Calculated properties

At the r2SCAN meta-GGA level, Th2Mn2Ge2C in C2/m shows a magnetization M of 0.00 Bohr magnetons per atom. According to r2SCAN meta-GGA, AuCaP in P6<sub>3</sub>/mmc, no. 194 has a ρ of 7.13 g/cm^3, an E<sub>coh</sub> per atom of 3.98 eV atom⁻¹ and a density of states at the Fermi energy of 0.05 per eV per atom. According to DFT (PBE), CuS<sub>6</sub>Zr<sub>3</sub> in R-3, no. 148 (compare: mixture) has a band-gap energy calculated with the Perdew–Burke–Ernzerhof functional of 0.00 eV. At the HSE06 hybrid DFT level, HfI<sub>6</sub>Li<sub>2</sub> in R3, no. 146 shows a theoretical smallest valence-to-conduction band separation at the same k-point of 3.06 eV. At the r2SCAN meta-GGA level, BaC<sub>2</sub>Ni in P4/mmm, no. 123 shows a magnetization M of 0.00 Bohr magnetons per atom. According to DFT (PBE), Co<sub>3</sub>Cr<sub>5</sub>O<sub>12</sub> in R3, no. 146 has a largest local moment of 2.27 μB. According to r2SCAN meta-GGA, Co<sub>2</sub>Rb<sub>5</sub>S<sub>6</sub> in C2/m, no. 12 has a theoretical smallest valence-to-conduction band separation at the same k-point of 0.77 eV. According to HSE06 hybrid DFT, OTeZr in P2<sub>1</sub>3, no. 198 has a theoretical smallest valence-to-conduction band separation at the same k-point of 2.38 eV. At the r²SCAN+rVV10 level, BC<sub>3</sub>Ca<sub>2</sub>N<sub>3</sub> in P1, no. 1 shows a ρ of 2.04 g/cm^3 and an E<sub>coh</sub> per atom of 5.75 eV atom⁻¹. At the r2SCAN meta-GGA level, Li<sub>2</sub>MgPb<sub>5</sub> in C2/m, no. 12 shows a ΔH<sub>f</sub> of -0.13 eV atom⁻¹. At the HSE06 hybrid DFT level, Tl2AgVS4 in Fddd shows a theoretical smallest valence-to-conduction band separation at the same k-point of 2.06 eV. At the r2SCAN meta-GGA level, CoMoP<sub>2</sub> in P6<sub>3</sub>/mmc, no. 194 shows a compression modulus of 220 GPa.